1. 4H-SiC in P63mc, Ge on C's site, 4H polytype, hexagonal (h) C site, neutral, 1e20 defects/cm³: PBEsol (partly with r²SCAN force constants) + T-matrix and Boltzmann transport (remark: the same calculation in r2SCAN missed its lab check) defect contribution to the mean phonon scattering rate at 2 THz 0.66 ns⁻¹, defect contribution to the mean phonon scattering rate at 3 THz 5.7 ns⁻¹, defect contribution to the mean phonon scattering rate at 4 THz 60 ns⁻¹, defect contribution to the mean phonon scattering rate at 6 THz 130 ns⁻¹, defect contribution to the mean phonon scattering rate at 8 THz 110 ns⁻¹, defect contribution to the mean phonon scattering rate at 12 THz 93 ns⁻¹